First-principles data

formula & system & functional & remark & core-level O 1s binding energy (from the vacuum level of the adsorbate-free surface, calibrated to one measured line) [eV] & core-level O 1s binding-energy shift (relative to the substrate's own line) [eV] \\
\hline
hydroxylated monoclinic HfO2(-111), with 2.3 terminal OH and 2.3 bridging OH per nm² & surface O atom (bonded to 3 Hf, and to Zr of the adsorbate; 1.2 Å below the adsorbate-free surface's top heavy atom) beside the adsorbed product of the step O-Zr(C5H5)(NMe2)2* + H2O → O-Zr(C5H5)(NMe2)(OH)* + HNMe2 (earlier: ZrCp(NMe2)3 binds at O-H and loses NMe2 as HNMe2), coverage 0.76 per nm² & PBEsol ΔSCF on r2SCAN+rVV10 geometries & its lab check passed, but had no case like this; the product may have lower forms & 535.28 & -0.07 \\
hydroxyl-covered monoclinic ZrO$_2$($\bar{1}$11) with a bridging OH density of 4.5 × 10¹⁴ cm⁻² & surface O atom (bonded to 3 Zr, and to Si of the adsorbate; 0.9 Å below the adsorbate-free surface's top heavy atom) beside intact adsorbed SiF4, adsorbate coverage of 0.75 per nm² & PBEsol ΔSCF on r2SCAN+rVV10 geometries & its lab check passed, but had no case like this; a bond of the surface opens & 535.35 & 0.52 \\